Crystal & Space group & System & Theory & Remark & Result \\
\hline
BiInHf2O8 & #3 & - & DD-r²SCANH with spin-orbit coupling & - & DD-r2SCANH minimum direct gap minus fundamental gap 0.00 eV \\
hexagonal Cr2AlC(0001) on top of monoclinic Ta2O5(100) & - & - & r²SCAN+rVV10 with HSE06 band edges & this method failed a lab check: a barrier's change between two metals on one substrate & n-type SBH 0.442 eV; p-type SBH 4.24 eV \\
cubic SrF2(111)/trigonal La2O2Se(0001) & - & - & r²SCAN+rVV10 with HSE06 band edges & - & valence band offset of SrF2 with respect to La2O2Se -4.49 eV; conduction band offset of SrF2 with respect to La2O2Se 1.32 eV \\
InGaAs (In fraction 0.5625)/InGaAs (In fraction 0.3125) interface, pseudomorphic on In0.3125Ga0.6875As(001) & - & - & HSE06 with spin–orbit coupling & - & conduction band offset of In0.3125Ga0.6875As with respect to In0.5625Ga0.4375As 0.0725 eV; valence band offset of In0.5625Ga0.4375As with respect to In0.3125Ga0.6875As 0.0818 eV; theoretical energy gap of In0.5625Ga0.4375As 0.639 eV; theoretical energy gap of In0.3125Ga0.6875As 0.793 eV \\
spinel Sn2GeN4 & - & - & HSE06 & - & theoretical smallest valence-to-conduction band separation at the same k-point 1.94 eV; theoretical electronic band gap Eg with SOC included 1.95 eV \\
P-3m1 MgBr2(0001) on P21/m HfSe3(001) & - & - & r²SCAN+rVV10 & - & interfacial work of separation 0.220 J/m^2; smallest cross-interface atomic separation 3.66 Å; interface dipole barrier -0.0285 eV \\
Ta(110) on MgF2(101) (rutile structure) & - & - & r²SCAN+rVV10 with HSE06 band edges & - & n-type SBH 2.81 eV \\
Zn5Si2O8(O2) & #20 & - & r2SCAN & - & modulus of rigidity 34 GPa; E-modulus 93 GPa \\
tetragonal MoO2(001)/rhombohedral Al2O3(01-12) stack, lattice match 4 & - & - & r²SCAN+rVV10 & this method failed a lab check: work of separation & interfacial work of separation 2.89 J/m^2 \\
tetragonal CaWO4(001)/TiO2(112) (I41/amd) stack & - & - & r²SCAN+rVV10 & - & interfacial work of separation 1.49 J/m^2; smallest cross-interface atomic separation 2.17 Å; interface dipole barrier -0.795 eV \\
cubic TiCoSb(110)/cubic NbFeSb(110) & - & - & r²SCAN+rVV10 with HSE06 band edges & - & valence band offset of TiCoSb with respect to NbFeSb -0.0964 eV; conduction band offset of TiCoSb with respect to NbFeSb 0.0477 eV \\
hexagonal NbGe2(10-10)/cubic Ge(110) stack & - & - & r²SCAN+rVV10 & this method failed a lab check: work of separation & interfacial work of separation 2.09 J/m^2 \\
Li3Zn2Be8B3O16 & Pc & - & PBE0 & - & PBE0 band gap 7.85 eV \\
ZrTe & P-6m2 & (21-31) surface & r2SCAN & - & E_surf 0.95 J/m^2 \\
cubic KCl(100)/tetragonal CdZnTe2(100) [zincblende (110)], lattice match 2 & - & - & r²SCAN+rVV10 with HSE06 band edges & - & valence band offset of KCl with respect to CdZnTe2 -3.05 eV; conduction band offset of KCl with respect to CdZnTe2 2.01 eV \\
cubic Pt(111)/cubic CdF2(111) stack & - & - & r²SCAN+rVV10 & - & smallest cross-interface atomic separation 2.33 Å; interface dipole barrier 0.127 eV \\
F-43m AlP(110) on F-43m SiC(110) & - & - & r²SCAN+rVV10 with HSE06 band edges & - & valence band offset of AlP with respect to SiC 0.193 eV; conduction band offset of AlP with respect to SiC 0.235 eV \\
GaAsSb (Sb fraction 0.3125)/InAlAs (In fraction 0.25) interface, pseudomorphic on In0.25Al0.75As(001) & - & - & HSE06 with spin–orbit coupling & - & conduction band offset of In0.25Al0.75As with respect to GaAs0.6875Sb0.3125 0.349 eV; valence band offset of GaAs0.6875Sb0.3125 with respect to In0.25Al0.75As 0.745 eV; theoretical energy gap of GaAs0.6875Sb0.3125 0.834 eV; theoretical energy gap of In0.25Al0.75As 1.93 eV \\
cubic SrCl2(110)/tetragonal CuGaSe2(110), lattice match 2 & - & - & r²SCAN+rVV10 with HSE06 band edges & - & valence band offset of SrCl2 with respect to CuGaSe2 -2.97 eV; conduction band offset of SrCl2 with respect to CuGaSe2 2.32 eV \\
Fm-3m ScS(100) on Fm-3m PaAs(100) & - & - & r²SCAN+rVV10 & - & interfacial work of separation 0.970 J/m^2; smallest cross-interface atomic separation 2.77 Å; contact potential difference Φ(ScS) − Φ(PaAs) -0.593 eV \\
cubic NiAl(110)/tetragonal GeO2(100) stack, lattice match 2 & - & - & r²SCAN+rVV10 & - & smallest cross-interface atomic separation 1.82 Å; interface dipole barrier -1.06 eV \\
cubic ZnS(110)/cubic Si(100) stack, lattice match 3 & - & - & r²SCAN+rVV10 & - & interfacial work of separation 1.30 J/m^2; smallest cross-interface atomic separation 2.28 Å; interface dipole barrier -0.248 eV \\
Mg4HgAl2Te8 & #119 & - & r²SCAN+rVV10 & - & formation enthalpy -0.73 eV per atom \\
cubic NaCl(100)/monoclinic Bi2In4S9(101) stack, lattice match 2 & - & - & r²SCAN+rVV10 & - & interfacial work of separation 0.216 J/m^2; smallest cross-interface atomic separation 2.95 Å; interface dipole barrier 0.000623 eV \\